DFT results

Calculations on Ru substituting for Nb in Nb7TaLi8O24 in R3 with r²SCAN, against HSE06's band edges yield a peak of the defect's emission of 2.34 eV and a defect's classical barrier to capture of 1.75 eV.